Computed values

When TaNbC2 (P-6) is calculated with PBEsol (remark: without LO-TO splitting), the top zone-centre optical mode is 785 cm-1.
When CdZn3S4 (P-43m) (on the lattice of CdZn3Se4) is calculated with r2SCAN+D3(BJ), the G_Hill is 27.87 GPa, the Young's modulus (Voigt–Reuss–Hill average) is 67.25 GPa, the elastic stiffness constant C11 is 63.93 GPa, the elastic stiffness constant C12 is 25.30 GPa and the elastic stiffness constant C44 is 35.64 GPa.